Computed values

* La3Ni4Ga2 in C2/m, +1.6% biaxial strain in the (100) plane: rMS-RPBEl electronic density of states near the Fermi level (within about 0.2 eV) 0.761 states/eV per atom
* UCo5Si3 in P4/mmm, +2.25% biaxial strain in the (001) plane, other dimensions held: PBEsol+SOC (remark: doubtful: a control may not isolate what it is meant to, or may not be quite as described) electronic density of states near the Fermi level (within about 0.2 eV) 1.502 states/eV per atom, largest local magnetic moment (spin contribution) 1.260 μB